Simulation summary

| Formula | Symmetry | Theory | Remark | DOS near E<sub>F</sub> (about ±0.2 eV) [states/eV per atom] | max. atomic spin moment m<sub>s</sub> [μ_B] |
|---|---|---|---|---|---|
| V<sub>4</sub>FeIr<sub>5</sub> | P4/mmm, no. 123 | LDA | doubtful: the run may have ended in a false, metastable or unconverged electronic or spin state | 1.210 | 0.001 |